First-principles data

Formula	Space group	Case	experiment	Functional	Remark	Result
nickel gallium sulfide	P-3m1	-	-	PET-OMat-S (machine-learned potential)	doubtful: it includes the strain energy of another functional's geometry	ΔEf -0.54 eV per atom
HfZrCN	P3m1	-	-	RPBE	-	D(E) averaged from about 0.4 eV below to about 0.4 eV above EF 0.314 states/eV per atom
PbGeSi14	P-42m	Al substituting for Si (site 5 of 5), 1 in 28	-	PBE	-	unit cell dimension a 5.556 Å; lattice constant c 11.33 Å; average nearest-neighbor distance at the 4-coordinate dopant site 2.475 Å; ΔV_atom/V_atom 0.768 %
lithium aluminum indium selenide (Li2AlInSe4)	I-4	-	-	PBEsol	-	hole conductivity effective mass (directional harmonic mean) 0.523 m0; GH 14.70 GPa; Hill-averaged Young's modulus 38.90 GPa; highest Gamma-point phonon wavenumber of the calculated cell 362.2 cm-1; ΔE_mix vs. I-42d LiInSe2 and I-42d LiAlSe2 -0.782 meV per atom; Poisson's ratio (Voigt–Reuss–Hill average) 0.323
CdZn2Te2Se	P3m1	-	-	PBE	-	ΔEf -0.49 eV per atom
beta-tin silicon	-	substitutional indium atom, 2.08% In substitution	-	LDA	doubtful	D(E) averaged from about 0.4 eV below to about 0.4 eV above EF 0.368 states/eV per atom
Al5P2As2Sb	Imm2	neutral Sb interstitial, 30-atom cell	-	r2SCAN	doubtful: the moment doesn't fit the electron count, so bands are partly filled on this k-mesh	net spin magnetization integrated over the cell 0.559 μ_B; maximum local spin moment 0.062 μ_B
In4Ga2Al2Sb3As5	Amm2	-	-	MACE-MPA-0 (machine-learned potential)	-	ΔEf -0.23 eV per atom
Zn3SSe2	P3m1	phosphorus incorporated on the sulfur sublattice, substitution level 1/4	-	r2SCAN	doubtful	net spin magnetization integrated over the cell 0.459 μ_B; maximum local spin moment 0.080 μ_B
W2Mo2SeS7	Cm	neutral vacant sulfur site (site 4 of 7), 24-atom simulation cell, with respect to the elemental phases	-	PET-OMat-S+D3(BJ) (machine-learned potential)	-	defect formation energy 3.68 eV
tantalum niobium nitride (TaNbN)	P31m	chlorine incorporated on the nitrogen sublattice (site 2 of 2), substitution level 1/9	-	r2SCAN	-	D(E) averaged from about 0.4 eV below to about 0.4 eV above EF 0.477 states/eV per atom
Cu2ZnSnSe4	I-42m	Pt substituting for Cu, 12.5% Pt	-	PBEsol	-	computed energy gap between occupied and unoccupied states 0.000 eV
hcp titanium	-	-	a = 2.95, c = 4.69 Å (hcp, 298 K), density = 4.5 g/cm³ (wire)	PBEsol	-	unit cell dimension a 2.900 Å; lattice constant c 4.581 Å; crystallographic density Dx 4.763 g/cc; average nearest-neighbor distance 2.837 Å; separation of the closest pair of atoms 2.837 Å
scandium aluminum nitride (ScAlN2)	C2	-	-	PET-OMat-S+D3(BJ) (machine-learned potential)	-	ΔEf -1.67 eV per atom
Ge4Si3C	P3m1	-	-	PBE	-	V/N 19.7 Å³ per atom
orthorhombic germanium monosulfide	-	iodine incorporated on the sulfur sublattice, substitution level 1/16	-	LDA	doubtful: it includes the strain energy of another functional's geometry	substitution energy E_sub 0.94 eV
NiGaS2BrCl	-	atomically thin sheet	-	PBEsol	doubtful	spin polarisation near the Fermi level 4.23 %
SnGeCr2Te6	-	atomically thin sheet	-	PBE	-	maximum local spin moment 2.988 μ_B
Ta-Cu-Al compound TaCuAl	Amm2	neutral vacant tantalum site (next to 5 Al, 7 Cu and 4 Ta), calculated in a cell of 36 atoms	-	r2SCAN	-	D(E) averaged from about 0.4 eV below to about 0.4 eV above EF 0.500 states/eV per atom
niobium rhenium silicide (NbReSi4)	C2/m	(100) face, thickness t = 4.0 Å	-	PBE	-	average nearest-neighbor distance 2.557 Å; slab thickness d between the centres of the outermost atoms 2.526 Å; separation of the closest pair of atoms 2.525 Å
CsK3Cl4	Pm-3m	-	-	HSE06@PBE	-	computed largest eigenvalue gap in the neighborhood of the Fermi level 5.873 eV; computed energy gap between occupied and unoccupied states 5.873 eV
TiAsTe	Immm	(100) surface, 3.5 Å film	-	LDA	-	computed band-gap energy 0.00 eV
HfZrCSe	R3m	phosphorus incorporated on the selenium sublattice, doped with 14.3% phosphorus and biaxially strained by -2.4% in the (0001) plane	-	PBE	-	D(E) averaged from about 0.4 eV below to about 0.4 eV above EF 0.283 states/eV per atom
PtNiGeSi	Pmn2_1	-	-	PBEsol	-	D(E) averaged from about 0.2 eV below to about 0.2 eV above EF 0.291 states/eV per atom
K2O6BrCl	R3m	-	-	PBEsol	doubtful: two programs disagree under PBEsol	hole conductivity effective mass (directional harmonic mean) 1.978 m0
L12 TiPd3(111)	-	thickness t = 4.5 Å	-	MEAM (force field)	-	surface formation energy 2.03 J/m^2
Fe-Ni compound Fe2Ni	I4/mmm	(110) face, thickness t = 8.8 Å	-	PBE	-	average nearest-neighbor distance 2.465 Å; slab thickness d between the centres of the outermost atoms 6.995 Å; separation of the closest pair of atoms 2.448 Å
magnesite (magnesium carbonate)	R-3c	neutral lithium interstitial defect, calculated in a cell of 40 atoms	-	PBE	-	net spin magnetization integrated over the cell 1 μ_B; maximum local spin moment 0.364 μ_B
Ru-Ir compound RuIr	R-3m	(11-20) face, thickness t = 8.0 Å	-	PBEsol	doubtful	D(E) averaged from about 0.2 eV below to about 0.2 eV above EF 1.276 states/eV per atom
FeSi-type rhodium germanide(001)	-	thickness t = 4.8 Å	-	PBE	doubtful: it includes the strain energy of another functional's geometry	surface formation energy 1.02 J/m^2
GeSi3	R-3	-	-	PET-OMAD-S (machine-learned potential)	-	V/N 18.3 Å³ per atom
magnesium zinc telluride (MgZnTe2)	R3m	-	-	PBEsol	-	computed band-gap energy 1.30 eV